Y6GeTe5 (C2/m) / r2SCAN+rVV10 / reflectance at a wavelength of 450 nm 26 % / reflectance at a wavelength of 550 nm 25 % / reflectance at a wavelength of 633 nm 21 % / reflectance at a wavelength of 650 nm 19 %
RbLaPtO$_3$ (C2/m) / r2SCAN shifted to the HSE06 gap / n$_∞$ 2.16 / ε$_{inf}$ 4.65 / n(589 nm) 2.24 / optical anisotropy Δn in the long-wavelength limit 0.188 / Δn at 589 nm 0.238 / direct absorption edge (α = 1 μm⁻¹) 3.59 eV
KLaP$_2$S$_6$ (P2$_1$/c) / DFT (r2SCAN) / calculated direct band gap 3.18 eV
Sn6SiO8 (F-43m), 119Sn Mössbauer spectrum / DFT (r2SCAN) / Sn IS vs. CaSnO$_3$ or SnO$_2$ 2.96 mm/s / tin quadrupole splitting Δ 2.75 mm/s / EFG V$_{zz}$ (Sn) -30.5 ×10²¹ V/m² / asymmetry parameter η of the Sn EFG tensor 0.75
CsRbSnF$_4$ (I4mm) / r2SCAN+rVV10 shifted to the HSE06 gap / direct absorption edge (α = 1 μm⁻¹) 4.77 eV / calculated E$_{onset}$ − E$_g$ 0.34 eV / direct absorption edge (α = 10 μm⁻¹) 4.86 eV / direct absorption coefficient at 589 nm 0.00 per μm / ideal PCE at 0.5 μm absorber thickness (direct transitions only) 0.0 %
Sc$_3$PtIn$_3$Sn$_2$ (P-62m) / DFT (r2SCAN) / magnitude of the In quadrupole coupling constant 195 MHz / highest pure quadrupole resonance frequency of indium 32.4 MHz / EFG V$_{zz}$ (Sn) -13.1 ×10²¹ V/m² / asymmetry parameter η of the Sn EFG tensor 0.00
Na$_3$TlBi$_2$Se$_6$ (C2/m) / r2SCAN+rVV10 / EFG V$_{zz}$ (Tl) -1.34 ×10²¹ V/m² / asymmetry parameter η of the Tl EFG tensor 0.42 / EFG V$_{zz}$ (Bi) 2.49 ×10²¹ V/m² / asymmetry parameter η of the Bi EFG tensor 0.09 / magnitude of the Bi quadrupole coupling constant 25.4 MHz / highest pure quadrupole resonance frequency of bismuth 4.23 MHz
YbAl$_2$Si$_2$O$_8$ (P-3c1) / DFT (r2SCAN) / ⟨V$_{Bader}$⟩(Yb) 15.7 Å³ / ⟨V$_{Bader}$⟩(Al) 3.5 Å³ / ⟨V$_{Bader}$⟩(Si) 2.8 Å³ / ⟨V$_{Bader}$⟩(O) 17.0 Å³
BaCu4As3 (P4/mmm) / DFT (r2SCAN) / reflectance dip wavelength 480 nm / reflectance R(λ$_{dip}$) 18 %
KCo$_2$ScF$_8$ (C2/m) / hybrid DFT (HSE06) / max. abs. magnetic moment per Co atom (within atomic spheres) 2.61 μB
alpha-LuAlB$_4$ / DFT (r2SCAN) / reflectance at a wavelength of 450 nm 43 % / reflectance at a wavelength of 550 nm 45 % / reflectance at a wavelength of 633 nm 49 % / reflectance at a wavelength of 650 nm 50 %
CsCrTe$_2$ (R3m) / r2SCAN+rVV10 / hole effective mass in the ab plane 0.61 m₀
Ti2VAl3 (Cmmm) / DFT (r2SCAN) / worst-axis resistivity scaling figure of merit ρ$_0$ × λ 23.0 ×10⁻¹⁶ Ω m²
CoRhSi (P4/nmm) / DFT (r2SCAN) (remark: With all its spins parallel, the crystal lies 4.2 meV per spin above this order in r2SCAN, which is far more than in the model. So its spins don't follow the model, and none of these values can be relied on) / site-averaged Co spin moment (incl. induced contributions) 1.63 μB
Ba3YbInS6 (R-3c) / r2SCAN+rVV10 / volume magnetization μ$_{0M}$ 0.040 T
Ca$_3$PtIn$_3$Sn$_2$ (P-62m) / DFT (r2SCAN) / magnitude of the In quadrupole coupling constant 185 MHz / highest pure quadrupole resonance frequency of indium 30.7 MHz / EFG V$_{zz}$ (Sn) -23.7 ×10²¹ V/m² / asymmetry parameter η of the Sn EFG tensor 0.00
Mg$_6$RhAg$_3$ (P2$_1$/m) / DFT (r2SCAN) / Fermi-level density of states 0.32 per eV per atom
TaMnIr$_2$ (P4/mmm) / DFT (r2SCAN) / total magnetic moment per atom 0.0 μB/atom
Y4Mg3 (I4/mmm) / DFT (r2SCAN) / elastic constant C$_{11}$ 69.5 GPa / elastic constant C$_{12}$ 17.8 GPa / elastic constant C$_{13}$ 38.3 GPa / elastic constant C$_{33}$ 47.4 GPa / elastic constant C$_{44}$ 45.0 GPa / elastic constant C$_{66}$ 28.8 GPa
Ca$_2$LaInTe$_4$ (P2/m) / r2SCAN+rVV10 / incompressibility 39 GPa
Ti$_3$MoAu (Cmcm) / DFT (r2SCAN) / ε$_2$ at 0.5 eV excluding the intraband (Drude) term 90 / ε$_2$ at 0.75 eV excluding the intraband (Drude) term 66 / ε$_2$ at 1 eV excluding the intraband (Drude) term 49 / ε$_2$ at 1.25 eV excluding the intraband (Drude) term 42 / ε$_2$ at 1.5 eV excluding the intraband (Drude) term 41 / ε$_2$ at 2 eV excluding the intraband (Drude) term 33
Ta2Fe3Ge (P63/mmc) / DFT (r2SCAN) / real dielectric function ε$_1$(633 nm) 0.93 / absorptive part ε$_2$ of the complex permittivity for 633 nm light 22
NiPt (Pmmn) / DFT (r2SCAN) / d ln M/d ln V 0.63 / incompressibility K 229 GPa
Sc6FeS2 (P-62m) / DFT (r2SCAN) / site-averaged Fe spin moment (incl. induced contributions) 1.73 μB
C$_{17}$H$_{14}$ClNO$_2$ (P-1) / r2SCAN+rVV10 shifted to the HSE06 gap / RI (λ = 589 nm, close to the ac-plane normal) 1.59 / n (λ = 589 nm, E at 4° to a) 1.86 / 589 nm refractive index for polarization 7° off the c-axis 2.27
CsCaNdBr$_6$ (P-31c) / r2SCAN+rVV10 / m$_e$* (∥ ab) 8.3 m₀ / electron effective mass m$_e$* along the c direction 10 m₀
YTaPt$_6$ (P4/mmm) / DFT (r2SCAN) / ⟨V$_{Bader}$⟩(Y) 12.2 Å³ / ⟨V$_{Bader}$⟩(Ta) 11.7 Å³ / ⟨V$_{Bader}$⟩(Pt) 17.9 Å³
La$_8$Si$_3$Te$_4$S (R-3m) / r2SCAN+rVV10 / real dielectric function ε$_1$(633 nm) 5.9 / absorptive part ε$_2$ of the complex permittivity for 633 nm light 7.0
Cs$_3$ScU$_2$Te$_6$ (C2/m) / r2SCAN+rVV10 / absolute value of the spin moment μ$_S$ at the U site (SOC included) 2.62 μB / net spin moment with SOC 5.78 μB per formula unit
Zr$_5$SiSb$_3$ (P6$_3$/mcm) / DFT (r2SCAN) / DOS at E$_F$ with SOC 0.43 per eV per atom
La6Sn2SbSe3 (C2/m) / r2SCAN+rVV10 / shear modulus G 33.6 GPa / E-modulus 84.9 GPa / Poisson's ratio 0.26 / ρ 6.21 g/cm3 / incompressibility K 59.6 GPa / universal anisotropy index A^U 1.5
Rb$_3$V$_2$Cl$_2$F$_5$ (I4/mmm) / r2SCAN+U / EFG V$_{zz}$ (V) -1.33 ×10²¹ V/m² / asymmetry parameter η of the V EFG tensor 0.00 / magnitude of the V quadrupole coupling constant 1.68 MHz / highest pure quadrupole resonance frequency of vanadium 0.359 MHz / EFG V$_{zz}$ (Cl) 6.45 ×10²¹ V/m² / asymmetry parameter η of the Cl EFG tensor 0.00